Computed values

compound & symmetry & case & method & result \\
\hline
AlGaV$_2$O$_8$ & C2/m, monoclinic & - & r2SCAN+D3(BJ)-ATM & hole mass (harmonic mean over directions) 1.832 m_e; highest zone-centre vibration of the computed cell 980.2 cm⁻¹; energy of mixing from GaVO4 and AlVO4 in the Cmcm structure -0.499 meV/atom \\
AlB$_2$N$_3$ & I$\bar{4}$m2, tetragonal & pressure: 4.5 GPa & MACE-MPA-0 (machine-learned potential) & volume 7.3 Å³ per atom \\
monoclinic AlNbO$_4$ & C2/m, monoclinic & - & DFT-r2SCAN & mean distance from the Al site to its 6 nearest neighbours 1.910 Å \\
Sr2CaInN & P4/mmm & - & MACE-MPA-0 (machine-learned potential) & volume 28.6 Å³ per atom \\